We ran r2SCAN on HSE06 geometries on a Hf dopant on a La site next to a Zr dopant on a La site (HfLa–ZrLa) in A-La2O3 (charge +1, spin 1/2, about Cs symmetry, nucleus: La with 7 O at 2.38 to 2.89 Å, 3.49 Å from the atom with the most spin, mean of 2 alike) (remark: this charge is never the stable one; the isotropic part lacks core polarization) and found that its isotropic ¹³⁹La hyperfine coupling a is 26.0 MHz and its axial ¹³⁹La hyperfine coupling b (A∥ = a + 2b) is 5.71 MHz.